{"compound": "LaYNBr3", "space_group": "C2/m, no. 12", "method": "r2SCAN+rVV10", "E_form [eV atom⁻¹]": -2.17}